slab of Pca2_1 Hf0.5Zr0.5O2(001) in contact on both sides with the Si face of short-circuited CoSi2(001) electrodes, 8 cation planes thick, ordered alloy, fluorite-type CoSi2 strained to fit the film, abrupt single-domain model, polarization counted from cubic fluorite, with 1/2 H added for each outermost cation at its top interface, polarized away from the top interface, planes counted from the interface that the polarization points away from | r²SCAN+rVV10 (remark: not checked against measurements; the electrode is strained by up to 5.1%) | N(EF) in cation plane 7: 0.0056 per eV per cation | N(EF) in cation plane 8: 0.17 per eV per cation